Calculated properties

Calculations on HgS (I-4m2) with DFT (r2SCAN) yield a density of 7.384 g/cm³, an avg. NN distance r_NN of 2.571 Å, a unit cell dimension a of 4.199 Å, a unit-cell parameter c of 5.934 Å and a Hg-site bond length averaged over the 4 nearest neighbours of 2.571 Å. When HgS (cinnabar, P3121) is measured, the density is 8.1 g/cm³.